Simulation summary

Task: estimate the DD-PBE0 on HSE06 geometries result for Cd on Si's site in 4H-SiC [P63mc] (4H polytype, charge +1, spin 3/2, on the hexagonal site of Si, about C3v symmetry).
Answer: net spin on all the C atoms 2.62 electrons, net spin on all the Cd atoms 0.23 electrons and net spin on all the Si atoms 0.16 electrons

Task: estimate the r²SCAN on HSE06 geometries result for C on O's site next to Y on Hf's site in monoclinic HfO2 [P21/c] (charge +2, spin 1/2, on the O site with 3 Hf at a mean 2.08 Å, about C1 symmetry).
Answer: net spin on all the C atoms 0.54 electrons, net spin on all the Hf atoms 0.17 electrons, net spin on all the O atoms 0.29 electrons and net spin on all the Y atoms 0.00 electrons

Q: What does DFT-HSE06 give for a complex of substitutional Mg and substitutional O (MgC–OC) in carbon [Fd$\bar{3}$m] (charge q = 0, electron spin 1, symmetry ≈ Cs) (remark: the ground state is unsure)?
A: The net spin on all the C atoms is 1.83 electrons, the net spin on all the Mg atoms is 0.07 electrons and the net spin on all the O atoms is 0.10 electrons.